First-principles data

With MS-B86bl, we obtain for the neutral point defect Fe_Al in Zr₆FeAl₂ (P6̄2m, No. 189) (27-atom supercell, referenced to the pure elements) a formation energy of 1.43 eV.